First-principles data

MgZn2S3 (Cmc21)
functional: r2SCAN
remark: signs depend on the cell's orientation
EO coefficient r33: 1.05 pm/V
EO coefficient r42: -0.60 pm/V
EO coefficient r23: -0.55 pm/V
EO coefficient r51: -0.48 pm/V
EO coefficient r13: -0.48 pm/V

AgPt2Se3 (P-3m1), conduction-band electrons
functional: HSE06+SOC
max. power factor/τ (Seebeck magnitude ≥ 100 μV/K, T = 300 K): 21 ×10¹⁰ W/(m K² s)

P2S3 (Pmn2_1), T/K = 600
functional: r²SCAN+rVV10
intragrain lattice thermal conductivity along a for a grain size of 100 nm: 3.5 W/mK
κ_L ∥ b (within one 100 nm grain): 0.40 W/mK
lattice thermal conductivity along the c axis within a single 100 nm grain: 1.7 W/mK

BaGeB2S6 (P1)
functional: r2SCAN
lattice vibrational free energy at 50 K: 57 meV per atom
lattice vibrational free energy at 100 K: 55 meV per atom
lattice vibrational free energy at 200 K: 42 meV per atom
lattice vibrational free energy at 298 K: 22 meV per atom
lattice vibrational free energy at 600 K: -79 meV per atom
lattice vibrational free energy at 1000 K: -268 meV per atom